DFT results

crystal	space group	case	theory	adsorption energy of COOH by HSE06+D4 [eV]	adsorption energy of COOH less that of HCOO by HSE06+D4 [eV]	adsorption energy of HCOO by HSE06+D4 [eV]
CaBe2Ge2-type LaNi<sub>2</sub>As<sub>2</sub>	-	(112) facet	the study of adsorption in HSE06+D4 (starting from r²SCAN's structures)	-1.97	0.69	-2.66
orthorhombic Sr<sub>3</sub>Au<sub>3</sub>Al<sub>2</sub>	Cmcm	(010) facet	the study of adsorption in HSE06+D4 (starting from r²SCAN's structures)	-1.54	1.95	-3.49